DFT results

- Ba<sub>6</sub>Ge<sub>2</sub>Br<sub>3</sub>Cl (C2/m, #12): r2SCAN+rVV10 volume 38.1 Å³/atom
- Ti<sub>2</sub>In<sub>3</sub>Cl<sub>9</sub> (Cmc2<sub>1</sub>, #36): r2SCAN+U+rVV10 volume 26.2 Å³/atom
- Al<sub>9</sub>Ir<sub>3</sub>Zr<sub>2</sub> (Cmcm, #63): r²SCAN volume 15.8 Å³/atom
- Bi<sub>2</sub>Ag<sub>3</sub>GeTe<sub>6</sub> (C2/m, #12): r2SCAN+rVV10 volume 27.7 Å³/atom
- Ni<sub>7</sub>Ta<sub>3</sub> (P-1, #2): r²SCAN volume 12.4 Å³/atom
- AgMgCa<sub>2</sub> (Amm2, #38): r²SCAN volume 29.8 Å³/atom
- Pt<sub>3</sub>Pd<sub>4</sub>Zr<sub>2</sub> (C2/m, #12): r²SCAN volume 16.2 Å³/atom
- CsRb2Ga3F12 (R-3m): r²SCAN volume 16.2 Å³/atom